Compound & Space group & Case & Functional & Remark & Energy of substitution [eV] \\
\hline
Bi$_{8}$Se$_{3}$ & C2/m & P$_\text{Se}$ center (6-fold site), 1 in 9 & SevenNet-0+D3(BJ) (machine-learned potential) & doubtful & 0.92 \\
Cr$_{2}$TiW$_{2}$N$_{5}$ & P3m1 & C$_\text{N}$ center (site 1 of 5), 1 in 20 & SevenNet-l3i5 (machine-learned potential) & - & 0.60 \\